{"formula": "Hf0.5Zr0.5O2:Sr (6.25 cat%) in the monoclinic P21/c phase with compensating V_O on 3.12% of sites", "case": "clamped to the polar phase's (001) plane at +2% biaxial strain, in its own lowest orientation, one quasi-random Hf15Zr15Sr2O62 cell", "xc": "LDA", "remark": "not checked against measurements", "film energy relative to the polar orthorhombic phase (Pca2_1) film [meV per formula unit]": -41.9}
{"formula": "β-Si3N4(0001) with 6.0 NH2 and 6.0 NH per nm²", "case": "band of the symmetric N-H stretch of NH2 bonded to Hf (one mode per cell) at the reacting site before the step N-Hf(NH2)(NEtMe)2* + NH3 → N-Hf(NH2)2(NEtMe)* + HNEtMe (earlier: Hf(NEtMe)4 binds at N-H and loses NEtMe as HNEtMe, then NH3 replaces the grafted group's NEtMe with NH2, releasing HNEtMe), 1.5 nm² cell", "xc": "rev-vdW-DF2", "average length of the stretching bonds [angstrom]": 1.023}